Computed values

| Crystal | Space group | Case | Theory | Density of states N(E) averaged over approximately EF ± 0.4 eV [states/eV per atom] |
|---|---|---|---|---|
| MoIr3 | P63/mmc | La substituting for Mo, 1 in 6 | TPSS | 0.594 |
| Ba2Pd3Ga4Sn | C222 | neutral H interstitial, 30-atom cell | r²SCAN | 0.464 |
| GaPt5Mg | P4/mmm, tetragonal | neutral Mg vacancy (V_Mg), 28-atom supercell | HSE | 0.565 |
| Ga9Au11ZnSb9 | P31m, trigonal | - | HSE | 0.308 |